First-principles data

PbSi5C6 (P3m1), Al substituting for Si (site 3 of 5), 1 in 15 | PBE (remark: doubtful) | cell spin magnetic moment: 0.268 μ_B | maximum local spin moment: 0.037 μ_B